{"formula": "Y2Cu2O5", "sg": "No. 12", "case": "(100) facet, thickness t = 11.5 Å", "xc": "DFT-LDA", "remark": "doubtful: it includes the strain energy of another functional's geometry", "E_surf [J m⁻²]": 0.94}